Compound  Symmetry  System  Method  Remark  Result
dissociation of gaseous InF₃(C₂H₄) into InF₃ and C₂H₄  -  -  B2GP-PLYP-D3(BJ)//ωB97X-D3(BJ)  not checked against measurements  bond strength (BDE, 0 K) 0.79 eV
Si (Fd-3m) doped with 0.463 at.% substitutional Ge (2.3×10²⁰ cm⁻³)  -  periodically doped with neutral impurities, r2SCAN cell parameters from before doping, excluding SOC  LAK on r²SCAN geometries  not checked against measurements; the relaxation didn't fully converge  conduction band velocity normalized to the undoped band's at the level one electron per dopant would reach (corrected for the dopant array's band folding) 1; retained spectral weight (unfolded conduction band, at the level for 1 electron/dopant) 100 %; Ge contribution to the conduction band at the energy reached by filling it with one electron per dopant 0.6 %; projected weight of the undoped conduction band on the atom to be replaced, at the level one electron per dopant would reach 0.5 %
iron (Fe)  Im3̄m, #229  nitrogen interstitial at an edge dislocation with Burgers vector b = 1/2⟨111⟩, b = 1/2⟨111⟩, line direction ⟨112⟩, slip plane (110), defect spacing of 7.0 Å along the line  r²SCAN on RPBE geometries  this method missed its lab check; relaxed with another moment than this method's; functionals differ widely in iron; may be wrong, to judge by measurements  defect–dislocation interaction energy, with attraction counted as positive 0.46 eV
α-cristobalite SiO₂(101) surface with a single-silanol density of 4.9 nm⁻²  -  reaction O-Zr(NMe2)3* + H → O-Zr(NMe2)2* + HNMe2 (ligand's removal by a hydrogen atom; following O-H* + Zr(NMe2)4 → O-Zr(NMe2)3* + HNMe2; the grafted Zr is bonded to one O and one OH of the surface), surface supercell of 1.63 nm²  RPBE//r²SCAN+rVV10  not checked against measurements; a lower path may exist  apparent activation energy (TS relative to the separated reactants) -0.25 eV
O₂(ads) on hex. MoSi₂(101̄1) (Si-term.)  -  -  rev-vdW-DF2  this method missed its lab check on binding energies  harmonic Gibbs free energy of adsorption at 10 Pa and 200 °C -1.65 eV; harmonic Gibbs free energy of adsorption at 10 Pa and 300 °C -1.40 eV; harmonic Gibbs free energy of adsorption at 10 Pa and 400 °C -1.16 eV
underdense amorphous InGaZnO₄ of density 5.53 g/cm³  -  Ga atom (bonded to 4 O; 3.38 Å from the defect) at interstitial H (charge +1; as a hydroxyl; nearest metals Ga at 2.3 Å, Ga at 2.3 Å, Zn at 2.5 Å, In at 2.9 Å and In at 3.0 Å)  LAK on r²SCAN geometries  such values missed their lab check; a learned potential made the glass; includes a lasting rearrangement of the glass  C_Q(⁷¹Ga) 37.8 MHz
silicon (Si)  Fd3̄m, #227  (111) cleavage through a layer of interstitial Cu, Cu in the uncleaved crystal, Cu areal density 1.95 nm⁻², i.e. 1 per 4 primitive 2D cells, uncharged cell, interlayer spacing 2.36 Å at the cut  r2SCAN  -  net Bader charge of copper 0.04 e; shortest copper-silicon distance 2.397 Å; length increase ΔL perpendicular to the sheet 0.03 Å
the reaction Ru(dmbd)(CO)3* → Ru(dmbd)(CO)2* + CO* on Ru(0001) precovered with 10.1 H per nm²  -  1.59 nm² cell, dmbd: 2,3-dimethylbutadiene  harmonic transition-state theory on r²SCAN+rVV10//rev-vdW-DF2  the same calculation in rev-vdW-DF2 missed its lab check on clean surfaces' barriers; the search may have missed a lower arrangement of the layer; may be too fast, as any rise to the separated fragments isn't counted  base-10 logarithm of the forward reaction rate constant in s⁻¹ at 200 °C 11.8; base-10 logarithm of the forward reaction rate constant in s⁻¹ at 300 °C 12.1; base-10 logarithm of the forward reaction rate constant in s⁻¹ at 400 °C 12.2; log10 γ (reaction probability per gas-phase collision with the surface, no blocking by the layer, 300 °C) 0.0
non-crystalline In–Ga–Zn oxide with [In]:[Ga]:[Zn] = 5:1:3  -  In atom (bonded to 5 O; 3.78 Å from the defect) at an O vacancy holding one H (charge +1; as H on metal; the missing O was bonded to 3 In and 1 Zn; nearest metals Zn at 1.6 Å, In at 2.1 Å, In at 2.6 Å, Zn at 3.0 Å and In at 3.0 Å)  r2SCAN  such values missed their lab check, which had only other elements; a learned potential made the glass  quadrupole coupling constant C_Q of ¹¹⁵In -219 MHz; quadrupole asymmetry parameter η 0.36
Ta(NH₂)Br₃(a) + H(a) → Ta(NH₂)Br₂(a) + HBr(a) on an ε-TaN(101̄1) slab terminated by N atoms  -  -  RPBE//rev-vdW-DF2  the surface itself rearranges; only an estimate, as no saddle converged  activation energy relative to the separately adsorbed reactants 5.26 eV
PSG with a 1:8 P:Si atomic ratio (modeled as Si₃₂P₄O₇₄)  -  reaction P-O + HCl → P-Cl + H-O of one molecule with one P-O bond, single 1.6 Å bond picked for low TS energy, attacked P 4-fold coordinated by O, leaving O 2-fold coordinated by P, bond angle at that O 133°  transition-state theory on r²SCAN+rVV10  not checked against measurements; the glass is a bond-switching model; other bonds change too; the highest of 2 saddles; rough, as the saddle's unstable mode wasn't resolved; a higher saddle may lie on the way; no tunnelling or back reaction  log10 prefactor (s⁻¹, incl. ZPE term, 25 °C) 11.3; log10 of the rate constant in s⁻¹ from the pre-reaction complex at 400 °C 0.4; reaction rate per bond at 400 °C in equilibrium with a gas reservoir at 1 bar (log10 of the value in s⁻¹) -5.1; log10 prefactor (s⁻¹, incl. ZPE term, 400 °C) 11.8; log10 of the rate constant in s⁻¹ from the pre-reaction complex at 900 °C 5.4; reaction rate per bond at 900 °C in equilibrium with a gas reservoir at 1 bar (log10 of the value in s⁻¹) -0.9
rutile-structured TiO₂ with Ti-site co-substitution of 1 Ga and 1 P per 8-f.u. supercell  -  lowest-energy arrangement identified, zero stress, space group Cm (No. 8), axes of the ideal rutile cell with a ≤ b  r²SCAN+rVV10  not checked against measurements; functionals give different space groups; undoped rutile TiO2 comes out much too soft; includes local shifts around the defects  polar displacement parallel to a averaged over titanium sites 0.019 Å; mean polar off-centring of titanium along the b axis 0.019 Å; site-averaged Ti polar displacement δc 0.027 Å
single Re atom on defective monolayer h-BN (free-standing, 4-atom vacancy: one N and its three first neighbours)  -  in its adsorbed configuration  r²SCAN+rVV10  this method missed its lab check  vertical distance from the sheet midplane 0.02 Å
Al on In's site near the interface of amorphous HfO2 on amorphous In3GaZn2O8  -  1.5 Å into the amorphous In3GaZn2O8 from interface 1  HSE06  one site in one model; a metastable level; includes a wider rearrangement of the stack; this method missed its lab check  Et − Ev (+2/+1), a-In₃GaZn₂O₈ 1.18 eV
the reaction CH2CH* → CH2* + CH* on Co/Si-terminated CoSi(100)  -  -  r²SCAN+rVV10//rev-vdW-DF2  not checked against measurements; the slab's lower magnetic state isn't used  ΔrE for separately adsorbed species 0.61 eV
defect-free In-O bonding site near the interface of an a-SiO₂ film on a-InGaZnO₄ (model 2)  -  0.4 Å into the amorphous SiO2 from interface 1, total charge 0, reaction: In-O + HF → In-F + H-O  r2SCAN  one path at one site in one model; the bonds that change differ from those named; the end is hardly a minimum; not checked against measurements  energy of the final state with respect to the neutral site plus free HF 1.04 eV
aqueous Si-O scission with H₂F₃⁻ as the etching species (Si(OH)₃-OSi(OH)₃ cluster for SiO₂)  -  3 additional explicit water molecules, 1 M etchant, associative mechanism  LC-ωPBE-D3(BJ)/SMD//B3LYP-D4  this method missed its lab check; the change with temperature is unreliable  base-10 logarithm of the per-bond Eyring rate in s⁻¹ at 80 °C and an etchant concentration of 1 mol L⁻¹ 5.0
gas-phase dissociation TiCl3(NEt2) → TiCl3 + NEt2  -  -  r²SCAN-D4//ωB97X-D3(BJ)  not checked against measurements  bond strength (BDE, 0 K) 3.18 eV
one N atom on free-standing pristine graphene  -  -  HSE06-D3(BJ) on r²SCAN+rVV10 geometries  barely checked against measurements  BE at the most stable site (vs. gas-phase atom, positive if bound) 0.41 eV; energy relative to ½ N2 (at its deepest site) 4.46 eV
layered hexagonal (held flat) GaN with Zn on 16.7% of the cation sites and Ti on 16.7% of the cation sites  -  stress-free, one quasi-random Ga32Zn8Ti8N48 cell  r²SCAN+rVV10  the same calculation in HSE06 missed its lab check  calculated bandgap (counting any defect levels) 1.0 eV
4H-silicon carbide  P6₃mc, #186  Cd_Si defect, Si(h) site, total magnetization 3 μ_B (q = +1) and 2 μ_B (q = 0)  HSE06  -  ΔQ (+1/0) 0.81 amu^½ Å; maximum atomic displacement between charge states +1 and 0 0.05 Å
non-crystalline In–Ga–Zn oxide with [In]:[Ga]:[Zn] = 4:2:3  -  In atom (bonded to 6 O; 2.21 Å from the defect) at an O vacancy (charge +2; the missing O was bonded to 2 In, 1 Ga and 1 Zn; nearest metals Zn at 2.0 Å, In at 2.2 Å, Ga at 2.3 Å, In at 2.6 Å and Zn at 3.1 Å)  LAK on r²SCAN geometries  such values missed their lab check, which had only other elements; a learned potential made the glass  quadrupole coupling constant C_Q of ¹¹⁵In -259 MHz
aqueous cleavage of the Si-N bond of SiF3-N(SiH3)2 (a cluster model of silicon nitride) by NH2OH (by its O)  -  3 additional explicit water molecules, 1 M etchant, associative mechanism  B3LYP-D4/C-PCM  this method missed its lab check; ωB97M-V's Si-N barriers are far below those from measured etch rates  ΔG at 25 °C from the lower to the upper of the two points defining the ωB97M-V barrier 52.0 kJ/mol
TiN(111), with a full layer of O in the places of the next N, and H on one O in three  -  reaction O-H* + MoO2Cl2 → O-MoO2Cl* + HCl (first ligand exchange), surface supercell of 0.93 nm²  r²SCAN+rVV10  not checked against measurements  reaction energy from separated reactants to separated products -0.26 eV; best-site reaction energy including product desorption, from separated reactants to separated products (best of the sites found) -0.31 eV; E_rxn with the gaseous product still adsorbed, relative to the separated reactants -0.72 eV; energy cost of desorbing the gaseous product from the surface 0.45 eV